Crystal & Case & Theory & Result \\
\hline
α-cristobalite SiO2(101) with 4.9 single silanols per nm² & reaction O-HfBr3* + H2O → O-HfBr2(OH)* + HBr (co-reactant's ligand exchange; following O-H* + HfBr4 → O-HfBr3* + HBr; the grafted Hf is bonded to one O and one OH of the surface), 1.63 nm² cell & r2SCAN+rVV10 & TS distance between the H and Br atoms that become bonded 1.43 angstrom; TS distance between the Hf and O atoms that become bonded 1.92 angstrom; d(O–H) at the TS (bond cleaved) 2.12 angstrom; d(Hf–Br) at the TS (bond cleaved) 3.32 angstrom; lower bound on ν$_{imag}$ at the transition state 167 1/cm \\
2×1-reconstructed Si(100) with each dimer atom terminated by one H & reaction Si-H* + HfBr4 → Si-HfBr3* + HBr (ligand exchange on a hydrogen-ended surface), 1.18 nm² cell & r2SCAN+rVV10 & TS distance between the H and Br atoms that become bonded 1.49 angstrom; TS distance between the Hf and Si atoms that become bonded 2.74 angstrom; d(Si–H) at the TS (bond cleaved) 2.35 angstrom; d(Hf–Br) at the TS (bond cleaved) 2.94 angstrom; lower bound on ν$_{imag}$ at the transition state 357 1/cm \\